First-principles data

compound & space group & method & bulk modulus K [GPa] \\
\hline
BaGa(BO3)F2 & P-62c & r²SCAN & 78 \\